At the r2SCAN level, a (001)-oriented surface of sodium rhenium oxide (NaReO4) (I41/a) (11.5-Å-thick slab) shows an electron affinity (EA) of 4.60 eV. At the r2SCAN level, a (10-10)-oriented surface of zirconium iridium arsenide (ZrIrAs) (P-62m) (5.7-Å-thick slab) (remark: doubtful: the cells may differ in a second way, such as a distortion that only some of them made, so their differences needn't come from the stated change) shows a work function φ of 3.73 eV. According to r2SCAN, the Ca-Zn-Ga compound Ca3Zn2Ga9 (C2/m) has an a-axis lattice constant of 13.39 angstrom, a unit cell dimension b of 9.782 angstrom and a unit-cell parameter c of 4.294 angstrom. At the LDA level, aluminum at the germanium position (4-fold site) in yttrium cobalt gallium germanide (Y2Co4GaGe3) (C222) (1-in-9 replacement) shows a D(E) averaged from about 0.4 eV below to about 0.4 eV above EF of 0.807 states/eV per atom. At the PBEsol level, oxygen at the fluorine position (site 3 of 3) in strontium chromium fluoride (SrCrF5) (C2/c) (1-in-20 replacement) (remark: doubtful) shows a calculated largest Eg near the Fermi energy of 0.527 eV. According to HSE06, the neutral tin vacancy (site 2 of 2) in Au-Hf-Zr-Sn compound Au4Hf2ZrSn4 (I-42m) (supercell size: 33 atoms) has a calculated gap between the highest occupied and lowest unoccupied levels of 0.172 eV. According to PBEsol, hafnium at the tungsten position in zirconium tungsten carbide (Zr2W2C3) (R-3m) (1-in-8 replacement) has a substitutional energy of -0.74 eV. At the HSE06 level, the (10-10) surface of Ti3Pd4In2 (P-3m1) (3.8 Å film) shows a calculated band-gap energy of 0.00 eV. At the SOGGA level, a (100)-oriented surface of Ta-Ni compound Ta3Ni4 (I4/mmm) (7.8-Å-thick slab) shows a calculated band-gap energy of 0.00 eV. According to mBEEF, strontium hafnium aluminum oxide (Sr3HfAl2O9) (P-3m1) has a D(E) averaged from about 0.4 eV below to about 0.4 eV above EF of 0.560 states/eV per atom. According to GFN1-xTB (tight binding), the neutral silicon vacancy (site 7 of 7) in SnSi7C2 (Cm) (supercell size: 30 atoms) has a D(E) averaged from about 0.4 eV below to about 0.4 eV above EF of 0.248 states/eV per atom. At the r2SCAN level, sulfur at the oxygen position in barium iridium oxide (Ba2IrO4) (P4/mmm) (1-in-16 replacement) (remark: not the ground state) shows a cell spin magnetic moment of 12 μ_B and a maximum site-projected spin moment of 1.345 μ_B.